Simulation summary

PtMg$_{2}$Li in Fm-3m, ε$_{biax}$ = +1% in the (111) plane / GGA-PBE / mean density of states in a window of roughly ±0.2 eV centred on E$_{F}$ 0.369 states/eV per atom / average electron speed at the Fermi level 8.156 10⁵ m/s / strain energy per atom 1.623 meV atom⁻¹ / ⟨σ$_{∥}$⟩ (tension positive) 1.604 GPa